Computed values

Compound & Space group & System & Method & Remark & Net moment [μB/atom] \\
\hline
Hf2CrN & P63/mmc & - & optPBE-vdW & not the ground state & 0.52 \\
BiOsCa$_{2}$O$_{6}$ & R$\bar{3}$, no. 148 & (0001) biaxial strain, ε = -2% & LMBJ & - & 0.30 \\
MnZnAsO & P4/nmm, no. 129 & parallel spin configuration & WC & - & 1.05 \\
manganese aluminum boride MAB phase & Cmmm, no. 65 & +2.4% biaxial strain parallel to (100), zero out-of-plane strain & HSE06 hybrid DFT & doubtful: the cells may be in different spin or electronic states, so their differences needn't come from the stated change & 1.08 \\
CoIrV$_{2}$ & R$\bar{3}$m, no. 166 & - & r2SCAN meta-GGA & not the ground state & 0.45 \\
Mn2Co4AlGe & P4/mmm & - & DFT (PBEsol) & - & 1.13 \\
CoFeSi & P6$_{3}$/mmc, no. 194 & - & TM & - & 0.83 \\
MoNbF$_{6}$ & Fm$\bar{3}$m, no. 225 & - & WC & - & 0.12 \\
VMoS$_{2}$Se$_{2}$ & P$\bar{6}$m2, no. 187 & - & DFT (PBEsol) & - & 0.11 \\
CuCl2 & C2/m & on the lattice of CuBr2 & DFT-LDA & - & 0.33 \\
antiperovskite tetracobalt nitride & - & -2% uniaxial strain parallel to [001] & AM05+SOC & - & 1.22 \\
Co$_{7}$Ir$_{2}$Ru$_{3}$ & P3m1, no. 156 & - & DFT (PBEsol) & doubtful: two programs disagree under PBEsol & 0.87 \\
Fe2RuNi2Cu & C2 & spins parallel & r2SCAN meta-GGA & - & 1.12 \\
Pb$_{7}$Gd$_{3}$ & Cmmm, no. 65 & - & r2SCAN meta-GGA & - & 2.15 \\
InPt$_{5}$Co$_{4}$ & P4/mmm, no. 123 & - & r2SCAN meta-GGA & - & 0.99 \\
1T-vanadium ditelluride & - & +1% uniaxial strain parallel to [0001] & HSEsol & - & 0.48 \\
Fe$_{2}$RuSr$_{3}$O$_{9}$ & P$\bar{3}$m1, no. 164 & (11$\bar{2}$0) biaxial strain, ε = -1% & HSE06 hybrid DFT & - & 0.80 \\
Mn2Ir2Co2GaSi & P-4m2 & +1.5% biaxial strain in the (001) plane & DFT (PBEsol) & - & 1.13 \\
Ti$_{2}$Ca$_{2}$As$_{2}$OCl$_{2}$ & I4/mmm, no. 139 & - & DFT (PBEsol) & - & 0.00 \\
Pd$_{3}$CoMn$_{2}$ & Cmmm, no. 65 & - & r2SCAN meta-GGA & - & 1.84 \\
CsMnF6 & R-3m & - & r2SCAN meta-GGA & - & 0.25 \\
Fe2Ni3Cu & P4/mmm & +1.5% biaxial strain in the (110) plane, other dimensions held & DFT (PBEsol) & - & 1.12 \\
NiCo4Ge2 & R-3m & +1.5% biaxial strain in the (0001) plane, other dimensions held & DFT (PBEsol) & - & 0.29 \\
C$_{14}$H$_{10}$Br$_{4}$FeS$_{9}$ & P$\bar{1}$, no. 2 & at 4 gigapascals & r²SCAN+D3(BJ) & - & 0.13 \\